First-principles data

| crystal | symmetry | system | method | ΔEf [eV] |
|---|---|---|---|---|
| tetragonal Ag3 In4 Sn1 Sr2 | No. 115 | neutral Sr antisite on the In site (site 1 of 3), 30-atom cell, from the pure elements | r²SCAN | 0.8 |